Computed values

HISS run on NaBHfO4 [No. 82] finished: computed lowest direct bandgap = 6.789 eV, mh* (harmonic average over directions) = 3.012 m_0, shear modulus (VRH average) = 32.70 GPa, isotropic Young's modulus in the Voigt–Reuss–Hill (VRH) scheme = 82.78 GPa, elastic tensor component C11 = 114.6 GPa, elastic tensor component C12 = 31.51 GPa
SCAN0 run on RbCsHOI [No. 8] (remark: doubtful: the cells may differ in a second way, such as a distortion that only some of them made, so their differences needn't come from the stated change) finished: computed lowest direct bandgap = 5.692 eV